Calculations on an In atom (neighbours O at 2.04, 2.09 and 2.18 Å; nearest metal Zn at 2.77 Å; 3.41 Å from the defect) with the most spin in its sphere at an O vacancy holding one H (charge 0; as H on metal; the missing O was bonded to 2 In and 1 Ga; nearest metals Ga at 1.7 Å, In at 1.9 Å, Ga at 3.3 Å, In at 3.4 Å and Zn at 3.7 Å) in amorphous InGaZnO4 of low density (4.75 g/cm³) with HSE06 on r²SCAN geometries (remark: a learned potential made the glass; this form is never the stable one in HSE06) yield a net s spin on the atom (in its PAW sphere) of 0.235 electrons, a net p spin on the atom (in its PAW sphere) of 0.102 electrons and a net d spin on the atom (in its PAW sphere) of 0.000 electrons.